Simulation summary

Cd5S3Se2 in R3m by DFT-LDA → CBM effective mass 0.09 m_e
Cd$_{2}$KRbF$_{6}$ in Fm-3m, keeping the RbKZn$_{2}$F$_{6}$ lattice by GGA-PBE → lowest zone-centre optic mode frequency (negative when imaginary) -159.7 cm-1, average high-frequency dielectric constant 2.465, direction-averaged n(0) 1.570, Δn (n$_{e}$ − n$_{o}$) 0.000
Cu$_{9}$NiPt$_{2}$ in P4/mmm, -3% (110) biaxial strain, out-of-plane dimension fixed by DFT-LDA (remark: doubtful) → N(E) within ~0.4 eV of E$_{F}$ 0.427 states/eV per atom
cubic perovskite TiPbO$_{3}$ by GW (G₀W₀@PBEsol) (remark: doubtful: the step to a band edge, which was taken from another method's bands, may not hold here) → computed minimum direct band gap 3.063 eV
Al$_{2}$InYO$_{6}$ in Cm by GGA-PBEsol → density 4.764 g/cm3, avg. NN distance r$_{NN}$ 1.851 Å, a 12.97 Å, length of lattice vector b 3.236 Å, lattice constant c 5.967 Å, lattice parameter β (conventional cell) 100.2 degrees
Hf2TiNiSi4 in Pm, +1.8% shear strain between [100] and [010] by GGA-PBEsol → computed band gap E$_{g}$ 0.0 eV
Zr$_{2}$TiHfO$_{8}$ in I-42m, +3% (100) biaxial strain, out-of-plane dimension fixed by GGA-PBEsol → computed minimum direct band gap 3.484 eV
2H-SiC in P63mc, -1.5% uniaxial strain along [11-20] by PET-OMat-S (machine-learned potential) → E(ε) − E(0) 3.585 meV/atom, stress along the uniaxial loading direction (positive for tension) -7.286 GPa